DFT results

compound, symmetry, system, method, remark, result
indium gallium zinc oxide, P2/m, "oxygen-site fluorine, cation-ordered cell, minimum-energy defect configuration for every charge state", HSE06, not checked against measurements, "relaxation volume of the defect with charge +1, electron chemical potential at the VBM 4.3 Å³; V_rel (q = +1, EF = CBM) 8.0 Å³; rate of change of the formation energy with equibiaxial tensile strain in (001), charge +1, Fermi level at the top of the valence band 46 meV/%; strain derivative of the defect formation energy under uniaxial tension along [100], charge state +1, Fermi level at the VBM 7 meV/%"
SiF adsorbed on Si-terminated C54-TiSi2(111) precovered with 8.8 Si per nm², -, 1.36 nm² cell, r2SCAN+rVV10//rev-vdW-DF2, the same calculation in rev-vdW-DF2 missed its lab check on clean surfaces, "energy of formation from HF(g), SiH4(g) and H2(g) -0.88 eV"